formula & symmetry & observed & method & remark & result \\
\hline
ordered Al$_{0.5}$In$_{1.5}$BPAs$_{2}$ & C2, #5 & - & MACE-MPA-0+D3(BJ) (machine-learned potential) & - & arithmetic mean of the Voigt and Reuss shear moduli 26.88 GPa; Hill-averaged Young's modulus 71.78 GPa; largest normal-mode wavenumber at the simulation cell's Brillouin-zone center 398.3 cm-1; excess enthalpy over a mechanical mixture of I-4m2 In$_{2}$BPAs$_{2}$ and I-4m2 Al$_{2}$BPAs$_{2}$ 8.256 meV per atom \\
CoNi$_{2}$Cu$_{2}$ & I4/mmm, #139 & - & EAM (force field) & - & arithmetic mean of the Voigt and Reuss shear moduli 68.22 GPa; Hill-averaged Young's modulus 176.5 GPa; stiffness matrix element C11 263.0 GPa; stiffness matrix element C12 55.12 GPa; stiffness matrix element C13 115.8 GPa; stiffness matrix element C33 183.4 GPa \\
Cd$_{4}$S$_{3}$O & Pm-3m, #221 & - & MACE-MPA-0 (machine-learned potential) & - & arithmetic mean of the Voigt and Reuss shear moduli 31.63 GPa; Hill-averaged Young's modulus 84.22 GPa; largest normal-mode wavenumber at the simulation cell's Brillouin-zone center 270.1 cm-1; Voigt-Reuss-Hill Poisson ratio ν$_{VRH}$ 0.332; longitudinal wave speed c$_{L}$ in a polycrystal 4.521 km s⁻¹; polycrystalline shear wave velocity 2.270 km s⁻¹ \\
PdPtS$_{2}$ & I4$_{1}$22, #98 & - & PET-OMat-S (machine-learned potential) & - & arithmetic mean of the Voigt and Reuss shear moduli 27.27 GPa; Hill-averaged Young's modulus 75.13 GPa; largest normal-mode wavenumber at the simulation cell's Brillouin-zone center 421.6 cm-1; excess enthalpy over a mechanical mixture of P42/mmc PtS and P42/mmc PdS -0.186 meV per atom; Voigt-Reuss-Hill Poisson ratio ν$_{VRH}$ 0.378 \\
LaSiGeNbO$_{8}$ & I-4m2, #119 & - & MACE-MPA-0 (machine-learned potential) & - & arithmetic mean of the Voigt and Reuss shear moduli 36.57 GPa; Hill-averaged Young's modulus 101.3 GPa; stiffness matrix element C11 222.2 GPa; stiffness matrix element C12 53.53 GPa; stiffness matrix element C13 105.7 GPa; stiffness matrix element C33 440.0 GPa \\
In$_{2}$Ga$_{3}$AlSb$_{3}$As$_{3}$ & Cm, #8 & - & MACE-MPA-0+D3(BJ) (machine-learned potential) & - & arithmetic mean of the Voigt and Reuss shear moduli 25.30 GPa; Hill-averaged Young's modulus 65.93 GPa; largest normal-mode wavenumber at the simulation cell's Brillouin-zone center 326.2 cm-1; excess enthalpy over a mechanical mixture of Cm In$_{2}$Ga$_{3}$AlAs$_{6}$ and Cm In$_{2}$Ga$_{3}$AlSb$_{6}$ 19.78 meV per atom; Voigt-Reuss-Hill Poisson ratio ν$_{VRH}$ 0.303; empirically predicted hardness H$_{V}$ 3.821 GPa \\
ordered Sn$_{0.75}$Ge$_{0.25}$Se$_{2}$ & P2/m, #10 & - & MACE-MPA-0+D3(BJ) (machine-learned potential) & - & arithmetic mean of the Voigt and Reuss shear moduli 15.03 GPa; Hill-averaged Young's modulus 37.90 GPa; Voigt-Reuss-Hill Poisson ratio ν$_{VRH}$ 0.261 \\
SrLaSn$_{8}$ & Amm2, #38 & - & MACE-MPA-0 (machine-learned potential) & - & arithmetic mean of the Voigt and Reuss shear moduli 17.86 GPa; Hill-averaged Young's modulus 47.04 GPa; largest normal-mode wavenumber at the simulation cell's Brillouin-zone center 140.3 cm-1; excess enthalpy over a mechanical mixture of Cmcm SrSn$_{4}$ and Cmcm LaSn$_{4}$ -0.521 meV per atom; Voigt-Reuss-Hill Poisson ratio ν$_{VRH}$ 0.317; longitudinal wave speed c$_{L}$ in a polycrystal 3.124 km s⁻¹ \\
Hf$_{3}$CN$_{2}$ & P6$_{3}$22, #182 & - & PET-OMAD-S (machine-learned potential) & - & arithmetic mean of the Voigt and Reuss shear moduli 143.7 GPa; Hill-averaged Young's modulus 356.1 GPa; stiffness matrix element C11 443.1 GPa; stiffness matrix element C12 147.6 GPa; stiffness matrix element C13 98.04 GPa; stiffness matrix element C33 477.3 GPa \\
Hf$_{2}$NbCN$_{2}$ & Pmm2, #25 & - & PET-OMat-S (machine-learned potential) & - & arithmetic mean of the Voigt and Reuss shear moduli 148.5 GPa; Hill-averaged Young's modulus 372.5 GPa; Voigt-Reuss-Hill Poisson ratio ν$_{VRH}$ 0.254 \\
ordered K$_{0.25}$Na$_{0.75}$H & Pm-3m, #221 & - & PBEsol+D3 & - & arithmetic mean of the Voigt and Reuss shear moduli 16.06 GPa; Hill-averaged Young's modulus 37.80 GPa; excess enthalpy over a mechanical mixture of Fm-3m NaH and Fm-3m KH 49.14 meV per atom; Voigt-Reuss-Hill Poisson ratio ν$_{VRH}$ 0.177; longitudinal wave speed c$_{L}$ in a polycrystal 5.274 km s⁻¹; polycrystalline shear wave velocity 3.305 km s⁻¹ \\
ordered PbS$_{0.8}$Se$_{0.2}$ & C2/m, #12 & - & MACE-MPA-0 (machine-learned potential) & - & arithmetic mean of the Voigt and Reuss shear moduli 24.00 GPa; Hill-averaged Young's modulus 61.78 GPa; Voigt-Reuss-Hill Poisson ratio ν$_{VRH}$ 0.287; longitudinal wave speed c$_{L}$ in a polycrystal 3.293 km s⁻¹; polycrystalline shear wave velocity 1.799 km s⁻¹; Debye characteristic temperature from elastic data 197.1 K \\
MgCuIn$_{4}$S$_{8}$ & F-43m, #216 & - & PET-MAD-S 1.6 (machine-learned potential) & - & arithmetic mean of the Voigt and Reuss shear moduli 24.11 GPa; Hill-averaged Young's modulus 65.10 GPa; largest normal-mode wavenumber at the simulation cell's Brillouin-zone center 368.0 cm-1; excess enthalpy over a mechanical mixture of I41/amd CuIn$_{2}$S$_{4}$ and I41/amd MgIn$_{2}$S$_{4}$ 4.066 meV per atom; Voigt-Reuss-Hill Poisson ratio ν$_{VRH}$ 0.350; longitudinal wave speed c$_{L}$ in a polycrystal 4.884 km s⁻¹ \\
ordered Hf$_{2}$Al$_{0.75}$Ga$_{0.25}$ & P422, #89 & - & SevenNet-l3i5 (machine-learned potential) & - & arithmetic mean of the Voigt and Reuss shear moduli 34.47 GPa; Hill-averaged Young's modulus 93.86 GPa; largest normal-mode wavenumber at the simulation cell's Brillouin-zone center 391.3 cm-1; excess enthalpy over a mechanical mixture of I4/mcm Hf$_{2}$Ga and I4/mcm Hf$_{2}$Al -6.526 meV per atom; Voigt-Reuss-Hill Poisson ratio ν$_{VRH}$ 0.361; longitudinal wave speed c$_{L}$ in a polycrystal 3.836 km s⁻¹ \\
CoAgCu & P2$_{1}$/m, #11 & - & MACE-MPA-0 (machine-learned potential) & - & arithmetic mean of the Voigt and Reuss shear moduli 44.39 GPa; Hill-averaged Young's modulus 118.5 GPa \\
ordered InP$_{0.6}$Sb$_{0.4}$ & Imm2, #44 & - & PBEsol & - & arithmetic mean of the Voigt and Reuss shear moduli 26.50 GPa; Hill-averaged Young's modulus 68.44 GPa; Voigt-Reuss-Hill Poisson ratio ν$_{VRH}$ 0.291; empirically predicted hardness H$_{V}$ 4.001 GPa; longitudinal wave speed c$_{L}$ in a polycrystal 4.136 km s⁻¹; polycrystalline shear wave velocity 2.244 km s⁻¹ \\
Zn3CdTe2Se2 & Cmm2 & - & PET-OMAD-S (machine-learned potential) & - & arithmetic mean of the Voigt and Reuss shear moduli 21.53 GPa; Hill-averaged Young's modulus 56.73 GPa; largest normal-mode wavenumber at the simulation cell's Brillouin-zone center 193.7 cm-1; excess enthalpy over a mechanical mixture of P-43m Zn$_{3}$CdTe$_{4}$ and P-43m Zn$_{3}$CdSe$_{4}$ 19.77 meV per atom; Voigt-Reuss-Hill Poisson ratio ν$_{VRH}$ 0.318; longitudinal wave speed c$_{L}$ in a polycrystal 3.779 km s⁻¹ \\
PtCo$_{3}$Al$_{4}$ & P4/mmm, #123 & - & SevenNet-l3i5 (machine-learned potential) & - & arithmetic mean of the Voigt and Reuss shear moduli 60.73 GPa; Hill-averaged Young's modulus 164.1 GPa; stiffness matrix element C11 231.1 GPa; stiffness matrix element C12 153.8 GPa; stiffness matrix element C13 161.3 GPa; stiffness matrix element C33 234.2 GPa \\
Al$_{2}$In$_{4}$N$_{3}$P$_{3}$ & Cm, #8 & - & PET-OMat-S (machine-learned potential) & - & arithmetic mean of the Voigt and Reuss shear moduli 42.25 GPa; Hill-averaged Young's modulus 108.7 GPa; largest normal-mode wavenumber at the simulation cell's Brillouin-zone center 660.2 cm-1; excess enthalpy over a mechanical mixture of P3m1 Al$_{2}$NP and P3m1 In$_{2}$NP -13.71 meV per atom \\
In$_{5}$GaTe$_{2}$Se$_{4}$ & Cm, #8 & - & PET-OMat-S+D3(BJ) (machine-learned potential) & - & arithmetic mean of the Voigt and Reuss shear moduli 14.80 GPa; Hill-averaged Young's modulus 37.36 GPa; Voigt-Reuss-Hill Poisson ratio ν$_{VRH}$ 0.263 \\
ordered AlAs$_{0.25}$P$_{0.75}$ & P-43m, #215 & - & GFN1-xTB (tight binding) & - & arithmetic mean of the Voigt and Reuss shear moduli 35.29 GPa; Hill-averaged Young's modulus 90.62 GPa; largest normal-mode wavenumber at the simulation cell's Brillouin-zone center 380.5 cm-1; excess enthalpy over a mechanical mixture of F-43m AlAs and F-43m AlP -21.69 meV per atom; Voigt-Reuss-Hill Poisson ratio ν$_{VRH}$ 0.284; empirically predicted hardness H$_{V}$ 5.328 GPa \\
ordered CoTa$_{2.5}$Nb$_{0.5}$S$_{6}$ & P321, #150 & - & PET-OMat-S (machine-learned potential) & - & arithmetic mean of the Voigt and Reuss shear moduli 64.56 GPa; Hill-averaged Young's modulus 152.5 GPa; largest normal-mode wavenumber at the simulation cell's Brillouin-zone center 384.2 cm-1; excess enthalpy over a mechanical mixture of P6322 CoTa$_{3}$S$_{6}$ and P6322 CoNb$_{3}$S$_{6}$ -1.370 meV per atom \\
NaLi$_{2}$Bi$_{3}$S$_{6}$ & C2/m, #12 & - & PBE & - & arithmetic mean of the Voigt and Reuss shear moduli 22.33 GPa; Hill-averaged Young's modulus 56.62 GPa; largest normal-mode wavenumber at the simulation cell's Brillouin-zone center 252.3 cm-1; Voigt-Reuss-Hill Poisson ratio ν$_{VRH}$ 0.268; longitudinal wave speed c$_{L}$ in a polycrystal 3.675 km s⁻¹; polycrystalline shear wave velocity 2.070 km s⁻¹ \\
Zn$_{2}$Cd$_{4}$Se$_{3}$Te$_{3}$ & Cm, #8 & - & PET-MAD-S 1.6 (machine-learned potential) & - & arithmetic mean of the Voigt and Reuss shear moduli 16.61 GPa; Hill-averaged Young's modulus 44.35 GPa; largest normal-mode wavenumber at the simulation cell's Brillouin-zone center 203.9 cm-1; excess enthalpy over a mechanical mixture of P3m1 Cd$_{2}$SeTe and P3m1 Zn$_{2}$SeTe 2.310 meV per atom \\
In$_{2}$Ga$_{3}$AlP$_{6}$ & C2, #5 & - & PET-MAD-S 1.6+D3(BJ) (machine-learned potential) & - & arithmetic mean of the Voigt and Reuss shear moduli 42.18 GPa; Hill-averaged Young's modulus 106.8 GPa; largest normal-mode wavenumber at the simulation cell's Brillouin-zone center 421.9 cm-1; Voigt-Reuss-Hill Poisson ratio ν$_{VRH}$ 0.266; empirically predicted hardness H$_{V}$ 6.369 GPa; longitudinal wave speed c$_{L}$ in a polycrystal 5.640 km s⁻¹ \\
awaruite (FeNi$_{3}$) & - & FeNi3 (phase not stated): Debye temperature 400 K (calorimetric, approximate value, specific heat) & PET-OMat-S (machine-learned potential) & - & arithmetic mean of the Voigt and Reuss shear moduli 95.16 GPa; Hill-averaged Young's modulus 238.5 GPa; Voigt-Reuss-Hill Poisson ratio ν$_{VRH}$ 0.253; longitudinal wave speed c$_{L}$ in a polycrystal 5.739 km s⁻¹; polycrystalline shear wave velocity 3.298 km s⁻¹; Debye characteristic temperature from elastic data 490.3 K \\
ordered Cd$_{0.75}$Hg$_{0.25}$Se$_{0.25}$S$_{0.75}$ & Pm, #6 & - & Stillinger-Weber (force field) & - & arithmetic mean of the Voigt and Reuss shear moduli 34.19 GPa; Hill-averaged Young's modulus 86.37 GPa; largest normal-mode wavenumber at the simulation cell's Brillouin-zone center 368.8 cm-1; excess enthalpy over a mechanical mixture of Pm Cd$_{3}$HgSe$_{4}$ and Pm Cd$_{3}$HgS$_{4}$ 1.852 meV per atom \\
Ti$_{8}$C$_{3}$N & C222, #21 & - & MACE-MPA-0 (machine-learned potential) & - & arithmetic mean of the Voigt and Reuss shear moduli 95.36 GPa; Hill-averaged Young's modulus 240.2 GPa; largest normal-mode wavenumber at the simulation cell's Brillouin-zone center 603.8 cm-1; excess enthalpy over a mechanical mixture of I41/amd Ti$_{2}$N and I41/amd Ti$_{2}$C 5.247 meV per atom \\
PtCdPb & P4/nmm, #129 & - & SevenNet-l3i5 (machine-learned potential) & - & arithmetic mean of the Voigt and Reuss shear moduli 15.91 GPa; Hill-averaged Young's modulus 44.46 GPa; stiffness matrix element C11 91.99 GPa; stiffness matrix element C12 67.61 GPa; stiffness matrix element C13 59.02 GPa; stiffness matrix element C33 92.66 GPa \\
ordered Si$_{0.5}$Ge$_{1.5}$N$_{2}$O & P1, #1 & - & MACE-MPA-0 (machine-learned potential) & - & arithmetic mean of the Voigt and Reuss shear moduli 61.91 GPa; Hill-averaged Young's modulus 152.6 GPa; largest normal-mode wavenumber at the simulation cell's Brillouin-zone center 915.1 cm-1; excess enthalpy over a mechanical mixture of Cmc21 Ge$_{2}$N$_{2}$O and Cmc21 Si$_{2}$N$_{2}$O 0.324 meV per atom \\
zinc-blende indium nitride & - & - & optB88-vdW & - & arithmetic mean of the Voigt and Reuss shear moduli 46.14 GPa; Hill-averaged Young's modulus 121.5 GPa; stiffness matrix element C11 143.4 GPa; stiffness matrix element C12 93.49 GPa; stiffness matrix element C44 69.57 GPa; Voigt-Reuss-Hill Poisson ratio ν$_{VRH}$ 0.316 \\
BaSrZrMnO$_{6}$ & Pmmm, #47 & - & PET-OMat-S (machine-learned potential) & not the ground state & arithmetic mean of the Voigt and Reuss shear moduli 92.74 GPa; Hill-averaged Young's modulus 226.9 GPa; largest normal-mode wavenumber at the simulation cell's Brillouin-zone center 698.1 cm-1 \\